According to ωB97X-D3(BJ), the reactant complex of the gas-phase protolysis Al(CH3)2Cl + CH3CH2OH → Al(CH3CH2O)(CH3)2 + HCl (singlet) has a Al-Cl distance (bond that the reaction breaks) of 2.16 Å, a Al-Cl Mayer bond order (bond that the reaction breaks) of 1.01, a H-O distance (bond that the reaction breaks) of 0.97 Å, a H-O Mayer bond order (bond that the reaction breaks) of 0.93, a Al-O distance (bond that the reaction forms) of 1.97 Å and a Al-O Mayer bond order (bond that the reaction forms) of 0.47.
At the ωB97X-D3(BJ) level, the reactant complex (RC) for the ligand-exchange reaction SnH3Cl + AlH3 → SnH4 + AlH2Cl in the gas phase (singlet state) shows a Al-Cl distance (bond that the reaction forms) of 2.43 Å and a Al-Cl Mayer bond order (bond that the reaction forms) of 0.43.
At the ωB97X-D3(BJ) level, the reactant complex of the gas-phase ligand exchange AlHCl2 + AlH3 → AlH2Cl + AlH2Cl (singlet state) shows a Al-Cl distance (bond that the reaction forms) of 3.99 Å and a Al-Cl Mayer bond order (bond that the reaction forms) of 0.00.
According to ωB97X-D3(BJ), the reactant complex of the gas-phase ligand exchange In(CH3)Cl2 + Al(CH3)3 → In(CH3)2Cl + Al(CH3)2Cl (singlet) has a Al-Cl distance (bond that the reaction forms) of 4.21 Å and a Al-Cl Mayer bond order (bond that the reaction forms) of 0.00.